Computed values

Q: What does SevenNet-0 (machine-learned potential) give for BiAlCa2O6 [I4/m, #87]?
A: The ΔH_f is -2.3 eV atom⁻¹.